Simulation summary

crystal; space group; system; theory; remark; result
TiTa2VC3; R3m; Si substituting for C (next to 3 Ta and 3 V), 1 in 12; optPBE-vdW; doubtful: the average over energy may be far from the value at the Fermi level itself, and can even change the other way; near-Fermi-level density of states (DOS, window half-width ≈ 0.4 eV) 0.567 states/eV per atom
Cu₂Pt₇Ba₃; R3̄m; point defect V_Cu⁰, 36-atom simulation cell; HSE06; -; near-Fermi-level density of states (DOS, window half-width ≈ 0.4 eV) 0.267 states/eV per atom
VRh3; Pm-3m; (111) surface, 6.5 Å film; r2SCAN+D3(BJ); -; E_surf 3.0 J/m^2
CmCd₃O₄; Pm3̄m; -; WC; -; largest on-site spin moment 6.607 Bohr magnetons
CuAgBa₂; P1̄; -; PBEsol; -; near-Fermi-level density of states (DOS, window half-width ≈ 0.4 eV) 0.735 states/eV per atom
ZrRhAs; P31m; neutral As-on-Rh antisite, 27-atom cell, from the pure elements; PET-OMAD-S (machine-learned potential); -; defect formation enthalpy ΔHf 2.0 eV
Al₃NiPt; P3m1; (112̄0) face, 4.1 Å slab; PBEsol; -; near-Fermi-level density of states (DOS, window half-width ≈ 0.2 eV) 0.663 states/eV per atom
PdHF6; C2/m; -; optB88-vdW; -; near-Fermi-level density of states (DOS, window half-width ≈ 0.4 eV) 0.683 states/eV per atom
theta-Al2Cu; I4/mcm; -; PBEsol; -; near-Fermi-level density of states (DOS, window half-width ≈ 0.4 eV) 0.343 states/eV per atom
Al₃NiLu₂LaGe₂; Amm2; -; PET-OMat-S (machine-learned potential); -; "shear modulus (VRH average) 55.22 GPa; Young's modulus (Voigt–Reuss–Hill average) 135.6 GPa; largest normal-mode wavenumber at the simulation cell's Brillouin-zone center 320.1 cm-1; mixing energy relative to Lu₃NiAl₃Ge₂ and La₃NiAl₃Ge₂ in the P6̄2m structure 11.82 meV/atom; polycrystalline Poisson's ratio ν (Hill average) 0.227; vL (polycrystal) 4.651 km/s"
corundum-type titanium(III) oxide; -; point defect Au_Ti, Au doping level: 25%; LDA; -; near-Fermi-level density of states (DOS, window half-width ≈ 0.4 eV) 0.676 states/eV per atom
Sr6InAl; I4/mmm; (100) surface, 8.6 Å film; r2SCAN; -; near-Fermi-level density of states (DOS, window half-width ≈ 0.2 eV) 0.894 states/eV per atom